Simulation summary

Within ωB97X-D3(BJ), the product complex of the gas-phase ligand exchange TaH2I3 + AlH3 → TaH3I2 + AlH2I (singlet) is found to have a Ta-I bond length (bond that breaks during the reaction) of 4.56 angstrom, a MBO of the Ta–I bond that breaks in the reaction of 0.03, an Al-H bond length (bond that breaks during the reaction) of 2.29 angstrom, a MBO of the Al–H bond that breaks in the reaction of 0.07, a tantalum–hydrogen distance for the bond that the reaction forms of 1.75 angstrom and a Mayer bond order (MBO) of the Ta–H bond created during the reaction of 0.92. the gas-phase proton-transfer reaction Ta(OH)2I3 + H2O → Ta(OH)3I2 + HI was studied in ωB97X-D3(BJ), where its R_Ta–I (reacting bond in reactant 1) equals 2.70 angstrom, its Mayer's bond order for the reacting tantalum-iodine bond in the first-listed reactant equals 1.01, its Hirshfeld charge q_Ta in reactant 1 equals 0.54 e, its second reactant's reacting H–O bond length equals 0.96 angstrom and its H-O Mayer BO (reacting bond, reactant 2) equals 1.00. the gas-phase formation of Ta(SiCl3)I4 and HI from TaI5 and SiHCl3 by silylation was studied in ωB97X-D3(BJ), where its R_Ta–I (reacting bond in reactant 1) equals 2.61 angstrom, its Mayer's bond order for the reacting tantalum-iodine bond in the first-listed reactant equals 1.26, its Hirshfeld charge q_Ta in reactant 1 equals 0.34 e, its second reactant's reacting H–Si bond length equals 1.47 angstrom and its H-Si Mayer BO (reacting bond, reactant 2) equals 0.94. the first-order saddle point on the gas-phase ligand-exchange pathway from TaHI4 + SiH4 to TaH2I3 + SiH3I (on the singlet surface) was studied in ωB97X-D3(BJ), where its d(Ta–I) of the breaking bond equals 2.80 angstrom, its Mayer bond order (MBO) of the Ta–I bond being broken equals 0.69, its d(Si–H) of the breaking bond equals 1.72 angstrom, its Mayer bond order (MBO) of the Si–H bond being broken equals 0.36, its length of the forming Ta–H bond equals 1.81 angstrom and its BO_Mayer(Ta–H) of the forming bond equals 0.52.